Simulation summary

LC-ωPBE-D3(BJ)/SMD//B3LYP-D4 run on cleavage of the Zn–Se bond by HBr in water for the Zn(OH)(H2O)2-SeH cluster model of ZnSe, 3 further explicit waters, etchant at 1 mol/L, its parts already together, a path on which the metal first binds the new group (remark: this method missed its lab check; the change with temperature is unreliable; the metal has fewer neighbors than in many solids, so may react far more easily than its film; the metal may hold too few waters; ωB97M-V's barriers on metals are below measured ones) finished: log10 of the reaction rate per bond in 1/s from the Eyring equation at 80 °C with the preassociated etchant complex at 1 M = 4.6
r²SCAN-D4/SMD//B3LYP-D4 run on Si(CH3)2(NH2)–NHSiH3 + H2O (aqueous Si–N cleavage, SiCN cluster model), 3 further explicit waters, in pure water, associative path (remark: this method missed its lab check; the change with temperature is unreliable; rough, as its top isn't a saddle; ωB97M-V's Si-N barriers are far below those from measured etch rates) finished: log10(k_Eyring/s⁻¹) per bond at 80 °C in pure water = 0.5, log10(k_Eyring/s⁻¹) per bond at 160 °C in pure water = 1.1
PBE0-D3(BJ)/SMD//B3LYP-D4 run on Si–O bond cleavage of Si(CH2CH2CF3)(CH3)2–OSiH3 by HF together with H3O⁺ in aqueous solution (cluster model of a silylated oxide or low-k dielectric film), 3 further explicit waters, etchant at 1 mol/L, its parts already together, direct path with no adduct (remark: this method missed its lab check; the change with temperature is unreliable) finished: log10 of the reaction rate per bond in 1/s from the Eyring equation at 80 °C with the preassociated etchant complex at 1 M = -1.9
PBE0-D3(BJ)/SMD//B3LYP-D4 run on the aqueous cleavage of the Ge-O bond of Ge(OH)3-OSiH3 (a cluster model of SiGe's oxide) by water, 1 further explicit water, in pure water, associative path (remark: this method missed its lab check; the change with temperature is unreliable) finished: log10(k_Eyring/s⁻¹) per bond at 80 °C in pure water = 0.0, log10(k_Eyring/s⁻¹) per bond at 160 °C in pure water = 0.7
ωB97M-V/SMD//B3LYP-D4 run on aqueous reaction of HF with Si(NHSiH3)2(NH2)–NHSiH3 (a molecular model of silicon nitride) to cleave the Si–N linkage, 3 further explicit waters, etchant at 1 mol/L, associative path (remark: this method missed its lab check; probably overstates the barrier, as another protonated group would leave first; ωB97M-V's Si-N barriers are far below those from measured etch rates) finished: log10 of the pseudo-first-order Eyring rate constant per bond in s⁻¹ at 25 °C and 1 mol/L etchant = -0.5, log_10 of the per-bond second-order Eyring rate constant (M⁻¹ s⁻¹) at 25 °C in the dilute limit = 7.2
r²SCAN-D4/SMD//B3LYP-D4 run on the aqueous cleavage of the Ti-O bond of Ti(OH)3-OTi(OH)3 (a cluster model of TiO2) by OH⁻, 6 further explicit waters, etchant at 1 mol/L, hydrolysis (remark: this method missed its lab check; the change with temperature is unreliable; the metal has fewer neighbors than in many solids, so may react far more easily than its film; the metal may hold too few waters; ωB97M-V's barriers on metals are below measured ones; forms with a further bridge, which can be much lower, were left out) finished: log10 of the pseudo-first-order Eyring rate constant per bond in s⁻¹ at 80 °C and 1 mol/L etchant = 7.1
ωB97M-V/SMD//B3LYP-D4 run on reaction of H3O⁺(aq) with the V2O5 model cluster VO(OH)2-OVO(OH)2 that hydrolyzes the V–O bond, 3 further explicit waters, etchant at 1 mol/L, hydrolysis (remark: this method missed its lab check; the metal has fewer neighbors than in many solids, so may react far more easily than its film; the metal may hold too few waters; ωB97M-V's barriers on metals are below measured ones; forms with a further bridge, which can be much lower, were left out) finished: log10 of the pseudo-first-order Eyring rate constant per bond in s⁻¹ at 25 °C and 1 mol/L etchant = 1.2
LC-ωPBE-D3(BJ)/SMD//B3LYP-D4 run on Ge–O bond cleavage in Ge(OH)3-OGe(OH)3 (a cluster model of GeO2) by HF2⁻ in aqueous solution, no further explicit waters, etchant at 1 mol/L, associative path (remark: this method missed its lab check; the change with temperature is unreliable; the vibrations don't confirm a saddle; with so few waters the barrier may be far off) finished: log10 of the pseudo-first-order Eyring rate constant per bond in s⁻¹ at 80 °C and 1 mol/L etchant = 7.9
PBE0-D3(BJ)/SMD//B3LYP-D4 run on Si-O bond scission in Si(CH3)2(OH)-OSiH3 (low-k OSG cluster model) by aqueous HF in the presence of HCl, 3 further explicit waters, etchant at 1 mol/L, its parts already together, associative path (remark: this method missed its lab check; the change with temperature is unreliable) finished: log10 of the reaction rate per bond in 1/s from the Eyring equation at 80 °C with the preassociated etchant complex at 1 M = 1.0
r²SCAN-D4/SMD//B3LYP-D4 run on wet-etch reaction in which HF2⁻(aq) breaks the Si-Si bond of silicon native oxide modeled as a SiH(OSiH3)(SiH3)-SiH3 cluster, 3 further explicit waters, etchant at 1 mol/L, associative path (remark: this method missed its lab check; the change with temperature is unreliable) finished: log10 of the pseudo-first-order Eyring rate constant per bond in s⁻¹ at 80 °C and 1 mol/L etchant = 1.1
r²SCAN-D4/SMD//B3LYP-D4 run on solution-phase oxidation by ClO⁻ of the Ge–Si linkage in Ge(SiH3)2(OH)–SiH3 (a cluster mimicking SiGe, with water as solvent), 3 further explicit waters, etchant at 1 mol/L, multistep oxidation (remark: this method missed its lab check; the change with temperature is unreliable; only the oxidant's O transfer was searched, and its Cl transfer may be much faster; ωB97M-V's barriers for Ge and SiGe are far above those from measured etch rates) finished: log10 of the pseudo-first-order Eyring rate constant per bond in s⁻¹ at 80 °C and 1 mol/L etchant = 6.0
LC-ωPBE-D3(BJ)/SMD//B3LYP-D4 run on SiGe cluster model SiH2(GeH3)-H undergoing Si-H oxidation by aqueous ClO⁻, 3 further explicit waters, etchant at 1 mol/L, multistep oxidation (remark: this method missed its lab check; the change with temperature is unreliable; only the oxidant's O transfer was searched, and its Cl transfer may be much faster) finished: log10 of the pseudo-first-order Eyring rate constant per bond in s⁻¹ at 80 °C and 1 mol/L etchant = -6.1
PBE0-D3(BJ)/SMD//B3LYP-D4 run on splitting of Si(OSiH3)2(OH)–CH3 (a cluster mimicking low-k organosilica) at the Si–C bond by NH2O⁻ under aqueous conditions, 3 further explicit waters, etchant at 1 mol/L, associative path (remark: this method missed its lab check; the change with temperature is unreliable; B3LYP-D4 and ωB97M-V disagree, so the saddle may be misplaced) finished: log10 of the pseudo-first-order Eyring rate constant per bond in s⁻¹ at 80 °C and 1 mol/L etchant = -10.0
PBE0-D3(BJ)/SMD//B3LYP-D4 run on the aqueous cleavage of the Si-Si bond of SiF3-SiF3 (a cluster model of silicon) by HF2⁻, 3 further explicit waters, etchant at 1 mol/L, associative path (remark: this method missed its lab check; the change with temperature is unreliable) finished: log10 of the pseudo-first-order Eyring rate constant per bond in s⁻¹ at 80 °C and 1 mol/L etchant = 6.0
ωB97M-V/C-PCM//B3LYP-D4 run on ScCl2(H2O)–NHSc(OH)2(H2O) + H2O (aqueous Sc–N cleavage, ScN cluster model), 3 further explicit waters, in pure water, hydrolysis (remark: this method missed its lab check; the change with temperature is unreliable; the metal has fewer neighbors than in many solids, so may react far more easily than its film; the metal may hold too few waters; ωB97M-V's barriers on metals are below measured ones; forms with a further bridge, which can be much lower, were left out) finished: log10(k_Eyring/s⁻¹) per bond at 80 °C in pure water = 1.8, log10(k_Eyring/s⁻¹) per bond at 160 °C in pure water = 3.7
ωB97M-V/C-PCM//B3LYP-D4 run on rupture of the Si–O bond of Si(OSiH3)3-OH (a molecular model of SiO2) by F⁻-assisted water attack in aqueous medium, 3 further explicit waters, etchant at 1 mol/L, associative path (remark: this method missed its lab check; the change with temperature is unreliable) finished: log10 of the pseudo-first-order Eyring rate constant per bond in s⁻¹ at 80 °C and 1 mol/L etchant = 0.8
PBE0-D3(BJ)/SMD//B3LYP-D4 run on aqueous Ga-N scission with F⁻ as the etching species (GaCl2(H2O)-NHGa(OH)2(H2O) cluster for GaN), 3 further explicit waters, etchant at 1 mol/L, a path on which the metal first binds the new group (remark: this method missed its lab check; the change with temperature is unreliable; the metal has fewer neighbors than in many solids, so may react far more easily than its film; the metal may hold too few waters; ωB97M-V's barriers on metals are below measured ones; forms with a further bridge, which can be much lower, were left out) finished: log10 of the pseudo-first-order Eyring rate constant per bond in s⁻¹ at 80 °C and 1 mol/L etchant = 3.9
ωB97M-V/C-PCM//B3LYP-D4 run on aqueous Si-Ge scission with F⁻ as the etching species (SiH2(OH)-Ge(SiH3)3 cluster for SiGe), 3 further explicit waters, etchant at 1 mol/L, associative path (remark: this method missed its lab check; the change with temperature is unreliable; ωB97M-V's barriers for Ge and SiGe are far above those from measured etch rates) finished: log10 of the pseudo-first-order Eyring rate constant per bond in s⁻¹ at 80 °C and 1 mol/L etchant = 6.3
r²SCAN-D4/SMD//B3LYP-D4 run on Si–N bond cleavage by H3PO4 together with H3O⁺ in the silicon nitride cluster model Si(NH2)F2-NHSiH3 in aqueous solution, 3 further explicit waters, etchant at 1 mol/L, its parts already together, associative path (remark: this method missed its lab check; the change with temperature is unreliable; probably overstates the barrier, as another protonated group would leave first; ωB97M-V's Si-N barriers are far below those from measured etch rates) finished: log10 of the reaction rate per bond in 1/s from the Eyring equation at 80 °C with the preassociated etchant complex at 1 M = 5.1, log10 of the reaction rate per bond in 1/s from the Eyring equation at 160 °C with the preassociated etchant complex at 1 M = 6.8
ωB97M-V/C-PCM//B3LYP-D4 run on reaction of H3O⁺(aq) with the SiGe model cluster GeH(SiH3)2-OH that hydrolyzes the Ge–O bond, 3 further explicit waters, etchant at 1 mol/L, associative path (remark: this method missed its lab check; the change with temperature is unreliable) finished: log10 of the pseudo-first-order Eyring rate constant per bond in s⁻¹ at 80 °C and 1 mol/L etchant = 8.4, log10 of the pseudo-first-order Eyring rate constant per bond in s⁻¹ at 160 °C and 1 mol/L etchant = 7.5
ωB97M-V/C-PCM//B3LYP-D4 run on the aqueous cleavage of the In-O bond of In(OH)2(H2O)-OZn(OH)(H2O)2 (a cluster model of an oxide of In, Ga, Zn or Sn, such as IGZO or ITO) by HCl, 3 further explicit waters, etchant at 1 mol/L, its parts already together, a path on which the metal first binds the new group (remark: this method missed its lab check; the metal has fewer neighbors than in many solids, so may react far more easily than its film; the metal may hold too few waters; ωB97M-V's barriers on metals are below measured ones; forms with a further bridge, which can be much lower, were left out) finished: log10 of the reaction rate per bond in 1/s from the Eyring equation at 25 °C with the preassociated etchant complex at 1 M = 7.1
LC-ωPBE-D3(BJ)/SMD//B3LYP-D4 run on aqueous reaction Si(CH3)(OH)2-OSiH3 + H2O (Si–O cleavage, low-k organosilicate cluster model), 1 further explicit water, in pure water, direct path with no adduct (remark: this method missed its lab check; the change with temperature is unreliable) finished: log10(k_Eyring/s⁻¹) per bond at 80 °C in pure water = -7.5, log10(k_Eyring/s⁻¹) per bond at 160 °C in pure water = -5.3
DLPNO-CCSD(T)/CBS//B3LYP-D4 plus ωB97M-V/SMD solvation run on aqueous hydrolysis of the silicon–nitrogen bond by H2O in silicon nitride modeled as the Si(NH2)3-NH2 cluster, no further explicit waters, etchant at 1 mol/L, associative path (remark: this method missed its lab check; the change with temperature is unreliable; ωB97M-V's Si-N barriers are far below those from measured etch rates) finished: log10(k_Eyring/s⁻¹) per bond at 80 °C in pure water = -3.1, log10(k_Eyring/s⁻¹) per bond at 160 °C in pure water = -0.9
LC-ωPBE-D3(BJ)/SMD//B3LYP-D4 run on the aqueous cleavage of the Si-H bond of SiH(SiH3)F-H (a cluster model of silicon) by water, 3 further explicit waters, in pure water, associative path (remark: this method missed its lab check; the change with temperature is unreliable) finished: log10(k_Eyring/s⁻¹) per bond at 80 °C in pure water = 1.1, log10(k_Eyring/s⁻¹) per bond at 160 °C in pure water = 2.0
PBE0-D3(BJ)/SMD//B3LYP-D4 run on Si-Cl bond scission by HF in the halogen-etched Si model cluster Si(SiH3)3-Cl in water, 6 further explicit waters, etchant at 1 mol/L, associative path (remark: this method missed its lab check; the change with temperature is unreliable; rough, as its top isn't a saddle) finished: log10 of the pseudo-first-order Eyring rate constant per bond in s⁻¹ at 80 °C and 1 mol/L etchant = 5.7
LC-ωPBE-D3(BJ)/SMD//B3LYP-D4 run on cleavage of the Sn–O bond by HCl in water for the Sn(OH)-OSnOH cluster model of SnO, 3 further explicit waters, etchant at 1 mol/L, its parts already together, a path on which the metal first binds the new group (remark: this method missed its lab check; the change with temperature is unreliable; rough, as its top isn't a saddle; the metal has fewer neighbors than in many solids, so may react far more easily than its film; the metal may hold too few waters; ωB97M-V's barriers on metals are below measured ones; forms with a further bridge, which can be much lower, were left out) finished: log10 of the reaction rate per bond in 1/s from the Eyring equation at 80 °C with the preassociated etchant complex at 1 M = 10.2
DLPNO-CCSD(T)/CBS//B3LYP-D4 plus ωB97M-V/SMD solvation run on aqueous cleavage of the Si-P bond of SiH2(OH)-PH2 (a cluster model of phosphorus-doped silicon) by water (helped by NH3), 3 further explicit waters, etchant at 1 mol/L, associative path (remark: this method missed its lab check; the change with temperature is unreliable) finished: log10 of the pseudo-first-order Eyring rate constant per bond in s⁻¹ at 80 °C and 1 mol/L etchant = 2.4
DLPNO-CCSD(T)/CBS//B3LYP-D4 plus ωB97M-V/SMD solvation run on the aqueous cleavage of the Si-C bond of Si(OH)2F-CH3 (a cluster model of a low-k organosilicate) by water (helped by NH3), 3 further explicit waters, etchant at 1 mol/L, associative path (remark: this method missed its lab check; the change with temperature is unreliable) finished: log10 of the pseudo-first-order Eyring rate constant per bond in s⁻¹ at 80 °C and 1 mol/L etchant = -12.6
ωB97M-V/C-PCM//B3LYP-D4 run on Si–Si bond oxidation by H2O2 in water (SiF3-Si(GeH3)3 cluster model of SiGe), 3 further explicit waters, etchant at 1 mol/L, multistep oxidation (remark: this method missed its lab check; the change with temperature is unreliable) finished: log10 of the pseudo-first-order Eyring rate constant per bond in s⁻¹ at 80 °C and 1 mol/L etchant = 0.1
LC-ωPBE-D3(BJ)/SMD//B3LYP-D4 run on oxidation of the Si–H bond in SiH3-H by ClO⁻ in water, 3 further explicit waters, etchant at 1 mol/L, multistep oxidation (remark: this method missed its lab check; the change with temperature is unreliable; only the oxidant's O transfer was searched, and its Cl transfer may be much faster) finished: log10 of the pseudo-first-order Eyring rate constant per bond in s⁻¹ at 80 °C and 1 mol/L etchant = -5.9
LC-ωPBE-D3(BJ)/SMD//B3LYP-D4 run on the aqueous cleavage of the Si-O bond of Si(OPO(OH)2)(OSiH3)2-OSiH3 (a cluster model of SiO2) by H3PO4, 3 further explicit waters, etchant at 1 mol/L, associative path (remark: this method missed its lab check) finished: log10 of the pseudo-first-order Eyring rate constant per bond in s⁻¹ at 25 °C and 1 mol/L etchant = 4.7
DLPNO-CCSD(T)/CBS//B3LYP-D4 plus ωB97M-V/SMD solvation run on aqueous cleavage of the Si-B bond of SiF3-BH3⁻ (a cluster model of boron-doped silicon) by HF, 3 further explicit waters, etchant at 1 mol/L, associative path (remark: this method missed its lab check; the change with temperature is unreliable) finished: log10 of the pseudo-first-order Eyring rate constant per bond in s⁻¹ at 80 °C and 1 mol/L etchant = -6.7